Calculated properties

r²SCAN predicts that Sc2WFe5B2 (space group P4/mbm) has an electrons per atom (filled shells, B 2p) of 2.8 and a band centre from the Fermi level (filled shells, B 2p) of -3.77 eV.
r²SCAN gives tetragonal Ga$_5$CrHf (space group P4/mmm, #123) an electrons per atom (filled shells, Hf 5d) of 3.3, a band centre from the Fermi level (filled shells, Hf 5d) of -3.11 eV, an electrons per atom (filled shells, Cr 3d) of 5.3, a band centre from the Fermi level (filled shells, Cr 3d) of -2.09 eV, an electrons per atom (filled shells, Ga 4s) of 1.0 and a band centre from the Fermi level (filled shells, Ga 4s) of -6.82 eV.
r2SCAN+rVV10 predicts that monoclinic NbZr$_2$S$_6$ (space group C2/m, #12) has an electrons per atom (filled shells, Zr 4d) of 2.7, an electrons per atom (filled shells, Nb 4d) of 3.8, an electrons per atom (filled shells, S 3p) of 4.5 and a band centre from the Fermi level (filled shells, S 3p) of -3.52 eV.
r²SCAN gives tetragonal Ru$_5$FeY$_2$B$_2$ (space group P4/mbm, #127) an electrons per atom (filled shells, Y 4d) of 2.1, a band centre from the Fermi level (filled shells, Y 4d) of -2.56 eV, an electrons per atom (filled shells, Fe 3d) of 6.4, a band centre from the Fermi level (filled shells, Fe 3d) of -3.18 eV, an electrons per atom (filled shells, Ru 4d) of 7.3 and a band centre from the Fermi level (filled shells, Ru 4d) of -2.25 eV.
r²SCAN predicts that orthorhombic Ga$_3$La$_2$ (space group Cmcm, #63) has an electrons per atom (filled shells, Ga 4p) of 2.2 and a band centre from the Fermi level (filled shells, Ga 4p) of -1.95 eV.
r²SCAN predicts that monoclinic CoSc$_3$Ge$_3$ (space group C2/m, #12) has an electrons per atom (filled shells, Sc 3d) of 1.9, a band centre from the Fermi level (filled shells, Sc 3d) of -1.85 eV, an electrons per atom (filled shells, Co 3d) of 8.0, a band centre from the Fermi level (filled shells, Co 3d) of -1.87 eV, an electrons per atom (filled shells, Ge 4s) of 1.4 and a band centre from the Fermi level (filled shells, Ge 4s) of -9.02 eV.
r2SCAN+U gives CaNiO3 (space group R-3c) an electrons per atom (filled shells, Ni 3d) of 8.0, a band centre from the Fermi level (filled shells, Ni 3d) of -3.72 eV, an electrons per atom (filled shells, O 2p) of 5.0 and a band centre from the Fermi level (filled shells, O 2p) of -2.36 eV.
r²SCAN predicts that monoclinic GaZnAu$_3$Ag (space group P2$_1$/m, #11) has an electrons per atom (filled shells, Ag 4d) of 9.8, a band centre from the Fermi level (filled shells, Ag 4d) of -5.12 eV, an electrons per atom (filled shells, Au 5d) of 9.7, a band centre from the Fermi level (filled shells, Au 5d) of -4.81 eV, an electrons per atom (filled shells, Zn 3d) of 10 and a band centre from the Fermi level (filled shells, Zn 3d) of -7.70 eV.